DFT results

Compound; Symmetry; Method; Conduction-band effective mass [mₑ]
FrCdICl2; P4/mmm; r²SCAN; 0.21